First-principles data

At the DD-RSH-CAM level, Pb_In in AlInP₂ (P4̄m2, tetragonal) (remark: spin-orbit coupling matters here, and is left out; this method missed its lab check) shows a (1+/0) CTL above the VBM of 1.63 eV, a (1+/0) CTL below the CBM of 0.75 eV, a (0/1−) CTL above the VBM of 1.96 eV and a (0/1−) CTL below the CBM of 0.41 eV.